bixbyite In2O3 (Ia-3), interstitial As, charge +3 by DFT (PBEsol) (remark: rough, as an atom is too loosely held to be harmonic) -> on-site force constant of As along the softest direction 21.2 eV/Å², As self-force constant in the principal direction of intermediate stiffness 21.2 eV/Å², largest eigenvalue of the on-site force-constant matrix of As 24.7 eV/Å²
H at an interstitial site in amorphous Ga-Zn oxide (Ga:Zn = 1:2 at. ratio) by DD-PBE0 (remark: a learned potential made the glass; not checked against measurements; some of its traps are shallow in r2SCAN, and may ionise in a larger cell) -> standard deviation of the (+1/-1) charge transition level over sites 0.16 eV, site-to-site standard deviation of the +1/-1 thermodynamic transition level, allowing any energy-lowering hop in each charge state 0.17 eV
Re-doped Σ19 (116)[1-10] symmetric tilt grain boundary in bcc Mo, solute coverage of one atom per 0.61 nm² by DFT (r2SCAN) (remark: not checked against measurements) -> E(solute at its most stable site on either fracture surface) − E(solute on a substitutional site in bulk Mo) -0.16 eV
gas-phase reaction B(nPr)3 → B(nPr)2 + nPr by PBE0-D3(BJ) (remark: not checked against measurements) -> bond dissociation enthalpy at 298 K 397.5 kJ mol⁻¹, ΔS(298 K, 1 bar) for the reaction 203 J/(mol K)
AlCo (Pm-3m, no. 221), 1/2[11-1](112) slip by DFT (r2SCAN) (remark: not checked against measurements) -> unstable SFE with out-of-plane relaxation only 1667 mJ/m², fractional slip displacement at the energy maximum, relaxed only along the plane normal 0.52, peak restoring shear stress from the GSFE curve, normal-only relaxation 22.01 GPa, generalised stacking fault energy at complete slip, with relaxation restricted to the normal direction 1663 mJ/m²
the reaction WOF* → WF* + O* on W(110) by harmonic transition-state theory on optB88-vdW//rev-vdW-DF2 (remark: the same calculation in rev-vdW-DF2 missed its lab check on barriers) -> log10 of the forward rate coefficient in s⁻¹ at 200 °C 4.0, log10 of the forward rate coefficient in s⁻¹ at 300 °C 5.6, log10 of the forward rate coefficient in s⁻¹ at 400 °C 6.8, log10 of the reverse rate coefficient in s⁻¹ per surface site at 300 °C, for unit coverages of the reacting species 4.6
amorphous oxide with a metal composition of In:Ga:Zn = 4:1:1, Zn atom (bonded to 3 O and 1 H; to 4 O without the defect; 2.18 Å from the defect) at an O vacancy holding one H (charge +1; as H on metal; the missing O was bonded to 3 In and 1 Zn; nearest metals In at 2.0 Å, In at 2.2 Å, Zn at 2.3 Å, In at 2.4 Å and Zn at 3.2 Å) by LAK on r2SCAN geometries (remark: such values missed their lab check; a learned potential made the glass) -> ⁶⁷Zn NQCC (C_Q) 38.3 MHz
rock salt AlN with Cr on 25% of the cation sites, stress-free, one quasi-random Al36Cr12N48 cell by r2SCAN+rVV10 (remark: an electronic state is unsure) -> average AIM (Bader) charge of Al 2.54 e, average AIM (Bader) charge of Cr 1.63 e, average AIM (Bader) charge of N -2.31 e
gaseous Nb(NtBu)Cl, name: (tert-butylimido)chloroniobium by B2GP-PLYP-D3(BJ)//ωB97X-D3(BJ) (remark: not checked against measurements) -> vertical IP 6.94 eV, adiabatic IE 6.69 eV, electron affinity (vertical) 0.93 eV
oxygen interstitial close to the amorphous HfO2/amorphous SiO2 interface, 2.2 Å into the amorphous SiO2 from interface 2, bonded to 1 O + 1 Si at charge 0, bonded to 1 Hf + 1 Si at charge -2 by DFT (r2SCAN) (remark: one site in one model; a metastable level in HSE06; includes a wider rearrangement of the stack; the defect moves or rebonds away from this site; not converged with the cell's size; the same calculation in HSE06 missed its lab check) -> trap energy E_T − E_V for the 0/-1 transition, with respect to the a-HfO2 valence band 0.78 eV, trap energy E_T − E_V for the -1/-2 transition, with respect to the a-HfO2 valence band 0.48 eV
amorphous oxide with a metal composition of In:Ga:Zn = 4:2:3, In atom (neighbours O at 2.08, 2.18, 2.27, 2.30, 2.50 and 2.60 Å; H at 1.84 Å; nearest metal Ga at 3.06 Å; 1.84 Å from the defect) at an O vacancy holding one H (charge -1; as H on metal; the missing O was bonded to 2 In and 1 Ga; nearest metals In at 1.9 Å, In at 2.1 Å, Ga at 2.9 Å, In at 3.1 Å and Ga at 3.2 Å) by HSE06 ΔSCF on r2SCAN geometries (remark: not checked against measurements; a learned potential made the glass; it may ionize in a larger cell; metals trap two of the electrons, and in HSE06 such forms are almost never as stable as charge +1; includes a lasting rearrangement of the glass; without the cell's charged background, about 0.2 eV higher per unit of positive charge) -> XPS chemical shift ΔE_b of the In 3d level relative to its mean in the defect-free film 0.28 eV
gas-phase dissociation ZrF4(SMe2) → ZrF4 + Me2S by r2SCAN-D4//ωB97X-D3(BJ) (remark: not checked against measurements) -> D_0 0.73 eV
the gas-phase dissociative electron attachment e⁻ + SeO2 → SeO⁻ + O by PBE0-D3(BJ)//ωB97X-D3(BJ) (remark: not checked against measurements) -> 0 K thermochemical threshold energy 2.50 eV
amorphous oxide with a metal composition of In:Ga:Zn = 10:1:1, O atom (bonded to 4 In; 3.84 Å from the defect) at interstitial H (charge -1; as a hydroxyl; nearest metals In at 2.6 Å, In at 2.6 Å, In at 2.8 Å, In at 2.9 Å and In at 3.0 Å) by DFT (r2SCAN) (remark: such values missed their lab check; a learned potential made the glass; it may ionize in a larger cell; metals trap two of the electrons, and in HSE06 such forms are almost never as stable as charge +1; includes a lasting rearrangement of the glass) -> ¹⁷O quadrupolar coupling constant C_Q 3.19 MHz, asymmetry parameter of the nuclear quadrupole interaction 0.87
HF-mediated Sc–O bond scission in the Sc2O3 model cluster ScF2(H2O)-OSc(OH)2(H2O) in water, with 3 extra explicit water molecules and 1 M etchant, route where the new group first attaches to the metal by ωB97M-V/C-PCM//B3LYP-D4 (remark: this method missed its lab check; rough, as its top isn't a saddle; the metal has fewer neighbors than in many solids, so may react far more easily than its film; the metal may hold too few waters; ωB97M-V's barriers on metals are below measured ones; forms with a further bridge, which can be much lower, were left out) -> free energy of activation ΔG_act (25 °C, max. rise from reactants or any prior minimum) 64.0 kJ mol⁻¹, base-10 logarithm of the per-bond Eyring rate in s⁻¹ at 25 °C and an etchant concentration of 1 mol L⁻¹ 1.6
isolated slab with 8 metal-atom layers built from bulk ferroelectric Pca21 Hf0.5Zr0.5O2 in the (100) orientation, c as the polar axis, Hf layers alternating with Zr layers, each surface carrying 2 adsorbed H2O per 26 Å² by one-shot HSE06 on r2SCAN+rVV10 orbitals and geometries (remark: not checked against measurements) -> energy with respect to the bulk monoclinic (P21/c) phase and isolated H2O at 0 K 67.7 meV per cation, parent bulk phase energy with the monoclinic (P21/c) bulk set to zero 66.1 meV per cation
regular As-As bond with added 2 H near the interface of Al2O3 on As-terminated In0.5Ga0.5As(001), 1.2 Å deep in In0.5Ga0.5As, interface 1, top As-terminated In0.5Ga0.5As(001)/Al2O3 interface by hybrid DFT (HSE06) (remark: one site in one model; one charge is only metastable; includes a wider rearrangement of the stack; this method missed its lab check) -> (+2/+1) charge transition level above the VBM of In0.5Ga0.5As 0.84 eV
Mo at the Σ5 (001) twist grain boundary in fcc Rh, solute coverage of one atom per 0.72 nm² by RPBE (remark: only its sign in r2SCAN was checked against measurements) -> ΔW_sep per solute atom (Rice-Wang), solute at the most stable site of either fracture surface, negative for embrittlement -0.19 eV
Al2O3-covered Al0.25Ga0.75N(0001), O atom (bonded to 3 Al at 1.78 to 1.93 Å; 3.0 Å from the defect's centre; 5.3 Å into the amorphous Al2O3 from the interface at the Ga face (0001) of Al0.25Ga0.75N) at an O vacancy (charge +1; spin moment 1 μB; 4.8 Å into the amorphous Al2O3 from the interface at the Ga face (0001) of Al0.25Ga0.75N) in a stack by PBEsol ΔSCF on HSE06 geometries (remark: atoms' shifts narrowly missed their lab check; one small model of the interface; the glass has partly ordered; atoms move off their sites) -> contribution of initial-state effects to the oxygen 1s XPS shift compared with the same atom without the defect 0.32 eV, final-state (screening) contribution to the O 1s binding energy shift relative to the same atom in the defect-free structure -0.12 eV
TiN(111), with a full layer of O in the places of the next N, and H on one O in three, carrying the product of O-H* + MoO2Cl2 → O-MoO2Cl* + HCl, reaction MoO2Cl* + H2 → (MoO2Cl·H2)* (with its H-H bond parted), 0.93 nm² periodic slab model by optB88-vdW//r2SCAN+rVV10 (remark: not checked against measurements; includes a surface proton's move; other bonds change too) -> activation energy from the adsorbed state 1.99 eV
N6Ta5 (P6_3/mcm, no. 193), r2SCAN lattice parameters and atomic positions by DFT (r2SCAN) -> Sharvin conductance per unit area through the (0001) plane 0.488 ×10¹⁵ S/m², Sharvin conductance per unit area through the (10-10) plane 0.365 ×10¹⁵ S/m², Sharvin conductance per unit area through the (11-20) plane 0.363 ×10¹⁵ S/m², Sharvin conductance per unit area through the (10-11) plane 0.403 ×10¹⁵ S/m²
amorphous Ga2O3 (a-Ga2O3), O atom (bonded to 3 Ga at 1.85 to 1.92 Å), defect-free, melt-quenched sample 3 by DFT (r2SCAN) (remark: such values missed their lab check; a learned potential made the glass) -> ¹⁷O quadrupolar coupling constant C_Q 4.54 MHz, asymmetry parameter of the nuclear quadrupole interaction 0.27
baddeleyite-type (P21/c) HfO2 with Sn substituting 6.25% of the cations and uncompensated vacancies on 1.56% of the O sites, stress-free, Hf30Sn2O63 SQS supercell, one configuration by DFT (PBEsol) (remark: not checked against measurements) -> mean strain-clamped static permittivity, electronic plus ionic 19.0, direction-averaged optical permittivity 5.09, smallest principal component of the clamped static dielectric tensor 15.6, middle principal static relative permittivity at fixed strain 19.8, largest principal static ε_r at constant strain 21.7
dissociative ionization of gas-phase GaCl2I by electron impact to give GaClI⁺ + Cl + 2e⁻ by CCSD(T)//ωB97X-D3(BJ) (remark: not checked against measurements) -> 0 K thermochemical threshold energy 11.75 eV